First-principles data

GLLB-SC run on NbTl6AsSe8 in P-43m finished: conduction-band effective mass = 0.45 mₑ